According to r²SCAN+rVV10, In₆TeO₁₂ (space group R3̄, no. 148) has an energy of formation of -1.8 eV per atom.